When iron replacing hafnium in monoclinic HfO$_2$ (most stable configuration of each charge state) is calculated with hybrid DFT (HSE06) (remark: the supercell may bias an open shell's anisotropy; not checked against measurements), the formation energy shift per percent of tensile biaxial (001) strain, q = -1, at E$_F$ = E$_V$ is 36 meV/% and the dE^f/dε under [100] uniaxial tension, charge state -1, E$_F$ = E$_V$ is -23 meV/%.
We ran DFT (r2SCAN) on interstitial Cu in alpha-Al2O3 (R-3c) (in its lowest form at each charge) (remark: the supercell may bias an open shell's anisotropy; not checked against measurements) and found that its formation energy shift per percent of tensile biaxial (001) strain, q = +3, at E$_F$ = E$_V$ is 52 meV/% and its dE^f/dε under [100] uniaxial tension, charge state +3, E$_F$ = E$_V$ is 18 meV/%.